Computed values

formula & symmetry & case & theory & substitution energy [eV] \\
\hline
BiSbSe2Br2 & P21/m & As substituting for Se (next to 3 Sb), 1 in 8 & PBE+D3(BJ) & 1.46 \\
Mg$_3$Sc & Pm$\bar{3}$m, no. 221 & $\mathrm{Li_{Mg}}$ center, substituted fraction x = 1/24 & PBEsol & 0.33 \\